Ti$_2$Cr$_2$C$_3$ [No. 12] by SevenNet-l3i5 (machine-learned potential) -> Hill shear modulus 87.10 GPa, Hill Young's modulus E$_H$ 225.6 GPa, Poisson's ratio (Voigt–Reuss–Hill average) 0.295, v$_L$ (polycrystal) 7.490 km/s, transverse sound velocity v$_t$ of the polycrystalline aggregate 4.040 km/s, elastic Debye temperature θ$_D$ 613.5 K
In2SnO [P63/mmc] by MACE-MPA-0 (machine-learned potential) -> Hill shear modulus 10.17 GPa, Hill Young's modulus E$_H$ 28.61 GPa, elastic stiffness coefficient c$_{11}$ 63.11 GPa, elastic stiffness coefficient c$_{12}$ 46.64 GPa, elastic stiffness coefficient c$_{13}$ 39.05 GPa, elastic stiffness coefficient c$_{33}$ 87.55 GPa
BaCuSn3 [I4mm] by SevenNet-l3i5 (machine-learned potential) -> Hill shear modulus 9.46 GPa, Hill Young's modulus E$_H$ 26.44 GPa, elastic stiffness coefficient c$_{11}$ 51.02 GPa, elastic stiffness coefficient c$_{12}$ 36.73 GPa, elastic stiffness coefficient c$_{13}$ 37.36 GPa, elastic stiffness coefficient c$_{33}$ 63.02 GPa
Li$_2$CaPbCl$_6$ [No. 146] by PET-OMAD-S (machine-learned potential) -> Hill shear modulus 11.21 GPa, Hill Young's modulus E$_H$ 29.11 GPa, elastic stiffness coefficient c$_{11}$ 42.55 GPa, elastic stiffness coefficient c$_{12}$ 21.54 GPa, elastic stiffness coefficient c$_{13}$ 15.66 GPa, elastic stiffness coefficient c$_{33}$ 30.91 GPa
Nb$_6$Ti$_7$ [No. 166] by PET-OMat-S (machine-learned potential) -> Hill shear modulus 36.82 GPa, Hill Young's modulus E$_H$ 100.8 GPa, elastic stiffness coefficient c$_{11}$ 166.8 GPa, elastic stiffness coefficient c$_{12}$ 78.66 GPa, elastic stiffness coefficient c$_{13}$ 122.9 GPa, elastic stiffness coefficient c$_{33}$ 211.5 GPa
ordered Ba$_{0.25}$Ca$_{0.75}$O [No. 221] by DFT-PBEsol -> Hill shear modulus 59.28 GPa, Hill Young's modulus E$_H$ 148.3 GPa, elastic stiffness coefficient c$_{11}$ 185.8 GPa, elastic stiffness coefficient c$_{12}$ 56.20 GPa, elastic stiffness coefficient c$_{44}$ 55.87 GPa
Sr$_2$OsBiO$_6$ [No. 148] by MACE-MPA-0 (machine-learned potential) -> Hill shear modulus 38.38 GPa, Hill Young's modulus E$_H$ 104.3 GPa, elastic stiffness coefficient c$_{11}$ 203.6 GPa, elastic stiffness coefficient c$_{12}$ 112.0 GPa, elastic stiffness coefficient c$_{13}$ 84.56 GPa, elastic stiffness coefficient c$_{33}$ 157.9 GPa
MgSc$_2$Se$_4$ [No. 111] by PET-OMat-S (machine-learned potential) -> Hill shear modulus 9.00 GPa, Hill Young's modulus E$_H$ 24.09 GPa, elastic stiffness coefficient c$_{11}$ 33.18 GPa, elastic stiffness coefficient c$_{12}$ 22.92 GPa, elastic stiffness coefficient c$_{13}$ 20.20 GPa, elastic stiffness coefficient c$_{33}$ 30.90 GPa
Sc3ZnO [Cmcm] by MACE-MPA-0 (machine-learned potential) -> Hill shear modulus 54.31 GPa, Hill Young's modulus E$_H$ 136.3 GPa, Poisson's ratio (Voigt–Reuss–Hill average) 0.255, v$_L$ (polycrystal) 6.227 km/s, transverse sound velocity v$_t$ of the polycrystalline aggregate 3.571 km/s, elastic Debye temperature θ$_D$ 460.6 K
MnIr$_2$ [No. 12] by MACE-MPA-0 (machine-learned potential) (remark: not the ground state) -> Hill shear modulus 128.0 GPa, Hill Young's modulus E$_H$ 311.1 GPa, Poisson's ratio (Voigt–Reuss–Hill average) 0.215, v$_L$ (polycrystal) 4.459 km/s, transverse sound velocity v$_t$ of the polycrystalline aggregate 2.686 km/s, elastic Debye temperature θ$_D$ 369.5 K
Co$_3$PdMn$_2$ [No. 38] by PET-OMat-S (machine-learned potential) -> Hill shear modulus 96.20 GPa, Hill Young's modulus E$_H$ 248.9 GPa, Poisson's ratio (Voigt–Reuss–Hill average) 0.293, v$_L$ (polycrystal) 5.915 km/s, transverse sound velocity v$_t$ of the polycrystalline aggregate 3.198 km/s, elastic Debye temperature θ$_D$ 469.9 K
orthorhombic CsPbBr3 [Pnma] by DFT-PBEsol -> Hill shear modulus 7.28 GPa, Hill Young's modulus E$_H$ 18.84 GPa, Poisson's ratio (Voigt–Reuss–Hill average) 0.294, v$_L$ (polycrystal) 2.181 km/s, transverse sound velocity v$_t$ of the polycrystalline aggregate 1.178 km/s [measured: Young's modulus 15.8 GPa]
NbRu$_5$NiAl$_5$ [No. 119] by SevenNet-l3i5 (machine-learned potential) -> Hill shear modulus 66.49 GPa, Hill Young's modulus E$_H$ 180.4 GPa, elastic stiffness coefficient c$_{11}$ 299.6 GPa, elastic stiffness coefficient c$_{12}$ 155.6 GPa, elastic stiffness coefficient c$_{13}$ 169.3 GPa, elastic stiffness coefficient c$_{33}$ 296.7 GPa
orthorhombic SnPd by PET-OMat-S (machine-learned potential) -> Hill shear modulus 30.69 GPa, Hill Young's modulus E$_H$ 82.93 GPa, Poisson's ratio (Voigt–Reuss–Hill average) 0.351, v$_L$ (polycrystal) 3.776 km/s, transverse sound velocity v$_t$ of the polycrystalline aggregate 1.808 km/s, elastic Debye temperature θ$_D$ 223.3 K
VAl$_4$ [No. 229] by MACE-MPA-0 (machine-learned potential) -> Hill shear modulus 29.57 GPa, Hill Young's modulus E$_H$ 77.45 GPa, elastic stiffness coefficient c$_{11}$ 82.87 GPa, elastic stiffness coefficient c$_{12}$ 60.23 GPa, elastic stiffness coefficient c$_{44}$ 54.98 GPa, Poisson's ratio (Voigt–Reuss–Hill average) 0.309
Mg$_2$SnTe$_4$ [No. 121] by SevenNet-l3i5+D3(BJ) (machine-learned potential) (remark: doubtful: it relaxed to a cell whose proportions differ from the given one's by over 8%) -> Hill shear modulus 9.30 GPa, Hill Young's modulus E$_H$ 23.59 GPa, elastic stiffness coefficient c$_{11}$ 17.31 GPa, elastic stiffness coefficient c$_{12}$ 11.86 GPa, elastic stiffness coefficient c$_{13}$ 21.68 GPa, elastic stiffness coefficient c$_{33}$ 50.14 GPa
CuHg$_2$AlSe$_4$ [No. 121] by DFT-PBEsol -> Hill shear modulus 19.71 GPa, Hill Young's modulus E$_H$ 53.32 GPa, elastic stiffness coefficient c$_{11}$ 75.58 GPa, elastic stiffness coefficient c$_{12}$ 51.28 GPa, elastic stiffness coefficient c$_{13}$ 53.20 GPa, elastic stiffness coefficient c$_{33}$ 77.59 GPa
WMnFeGa [No. 111] by MACE-MPA-0 (machine-learned potential) -> Hill shear modulus 79.74 GPa, Hill Young's modulus E$_H$ 209.3 GPa, maximum zone-centre phonon frequency ω$_{max}$ of the modelled cell 255.4 1/cm, relative energy vs. F$\bar{4}$3m ordering 28.95 meV atom⁻¹, Poisson's ratio (Voigt–Reuss–Hill average) 0.313, v$_L$ (polycrystal) 5.029 km/s
RbInS2 [R-3m], on the lattice of RbRhS2 by DFT-PBEsol -> Hill shear modulus 37.33 GPa, Hill Young's modulus E$_H$ 100.9 GPa, elastic stiffness coefficient c$_{11}$ 156.4 GPa, elastic stiffness coefficient c$_{12}$ 79.24 GPa, elastic stiffness coefficient c$_{13}$ 97.17 GPa
CaPd$_3$Ge [No. 74] by PET-OMat-S (machine-learned potential) -> Hill shear modulus 23.14 GPa, Hill Young's modulus E$_H$ 62.57 GPa, Poisson's ratio (Voigt–Reuss–Hill average) 0.352, v$_L$ (polycrystal) 3.647 km/s, transverse sound velocity v$_t$ of the polycrystalline aggregate 1.744 km/s, elastic Debye temperature θ$_D$ 219.4 K
Cd$_5$ZnSTe$_5$ [No. 156] by Stillinger-Weber (force field) -> Hill shear modulus 22.10 GPa, Hill Young's modulus E$_H$ 57.37 GPa, elastic stiffness coefficient c$_{11}$ 80.21 GPa, elastic stiffness coefficient c$_{12}$ 33.90 GPa, elastic stiffness coefficient c$_{13}$ 29.37 GPa, elastic stiffness coefficient c$_{33}$ 80.05 GPa
Cs2BaZn2S4 [C2/m], on the lattice of Cs2BaZn2Se4 by DFT-PBEsol -> Hill shear modulus 7.01 GPa, Hill Young's modulus E$_H$ 16.75 GPa, Poisson's ratio (Voigt–Reuss–Hill average) 0.195, v$_L$ (polycrystal) 2.203 km/s, transverse sound velocity v$_t$ of the polycrystalline aggregate 1.356 km/s
C10H8N2O2Se [P-1] by SevenNet-l3i5+D3(BJ) (machine-learned potential) -> Hill shear modulus 5.06 GPa, Hill Young's modulus E$_H$ 13.48 GPa, Poisson's ratio (Voigt–Reuss–Hill average) 0.332
Al$_2$SSe$_2$ [No. 71] by PET-OMat-S (machine-learned potential) -> Hill shear modulus 42.18 GPa, Hill Young's modulus E$_H$ 102.4 GPa, Poisson's ratio (Voigt–Reuss–Hill average) 0.214, v$_L$ (polycrystal) 5.389 km/s, transverse sound velocity v$_t$ of the polycrystalline aggregate 3.250 km/s, elastic Debye temperature θ$_D$ 392.3 K
K$_2$O [No. 136] by MACE-MPA-0 (machine-learned potential) -> Hill shear modulus 9.35 GPa, Hill Young's modulus E$_H$ 24.55 GPa, elastic stiffness coefficient c$_{11}$ 24.36 GPa, elastic stiffness coefficient c$_{12}$ 17.28 GPa, elastic stiffness coefficient c$_{13}$ 18.64 GPa, elastic stiffness coefficient c$_{33}$ 50.02 GPa
BaSiS$_3$ [No. 12] by DFT-PBEsol -> Hill shear modulus 15.01 GPa, Hill Young's modulus E$_H$ 39.36 GPa, Poisson's ratio (Voigt–Reuss–Hill average) 0.311, v$_L$ (polycrystal) 3.907 km/s, transverse sound velocity v$_t$ of the polycrystalline aggregate 2.047 km/s
Bi3CuSiSe7 [P63] by PET-MAD-S 1.6+D3(BJ) (machine-learned potential) -> Hill shear modulus 18.15 GPa, Hill Young's modulus E$_H$ 44.99 GPa, elastic stiffness coefficient c$_{11}$ 52.71 GPa, elastic stiffness coefficient c$_{12}$ 20.82 GPa, elastic stiffness coefficient c$_{13}$ 14.91 GPa, elastic stiffness coefficient c$_{33}$ 52.45 GPa
WCrSi$_3$C$_5$ [No. 156] by PET-OMat-S (machine-learned potential) -> Hill shear modulus 101.2 GPa, Hill Young's modulus E$_H$ 257.4 GPa, elastic stiffness coefficient c$_{11}$ 342.3 GPa, elastic stiffness coefficient c$_{12}$ 107.5 GPa, elastic stiffness coefficient c$_{13}$ 90.87 GPa, elastic stiffness coefficient c$_{33}$ 429.2 GPa
MgBeGe$_2$P$_4$ [No. 82], with the lattice vectors of MgBeSi$_2$P$_4$ by PET-OMat-S (machine-learned potential) -> Hill shear modulus 41.75 GPa, Hill Young's modulus E$_H$ 108.4 GPa, elastic stiffness coefficient c$_{11}$ 128.1 GPa, elastic stiffness coefficient c$_{12}$ 68.98 GPa, elastic stiffness coefficient c$_{13}$ 71.52 GPa, elastic stiffness coefficient c$_{33}$ 125.7 GPa
ordered Rb$_{0.5}$Na$_{2.5}$As [No. 71] by PET-OMat-S (machine-learned potential) -> Hill shear modulus 7.14 GPa, Hill Young's modulus E$_H$ 18.23 GPa, Poisson's ratio (Voigt–Reuss–Hill average) 0.276, v$_L$ (polycrystal) 3.226 km/s, transverse sound velocity v$_t$ of the polycrystalline aggregate 1.795 km/s, elastic Debye temperature θ$_D$ 185.9 K
CaGa$_2$Te$_4$ [No. 111] by PET-MAD-S 1.6 (machine-learned potential) -> Hill shear modulus 4.12 GPa, Hill Young's modulus E$_H$ 11.79 GPa, elastic stiffness coefficient c$_{11}$ 38.32 GPa, elastic stiffness coefficient c$_{12}$ 33.50 GPa, elastic stiffness coefficient c$_{13}$ 18.77 GPa, elastic stiffness coefficient c$_{33}$ 36.44 GPa
ScTiFe$_2$ [No. 123] by PET-OMat-S (machine-learned potential) -> Hill shear modulus 59.07 GPa, Hill Young's modulus E$_H$ 155.2 GPa, elastic stiffness coefficient c$_{11}$ 254.7 GPa, elastic stiffness coefficient c$_{12}$ 79.99 GPa, elastic stiffness coefficient c$_{13}$ 83.15 GPa, elastic stiffness coefficient c$_{33}$ 247.8 GPa